Calculated properties

monoclinic Hf8C3N4 (C2/m), B substituting for C (BC) (site 1 of 2), 1 out of 6
functional: HSE06 hybrid DFT
density of states within about 0.4 eV of the Fermi level: 0.172 states/eV per atom

cubic titanium rhodium arsenide (TiRhAs) (F-43m), (110) facet, 4.1 Å slab
functional: DFT (PBEsol)
surface energy: 1.85 J/m2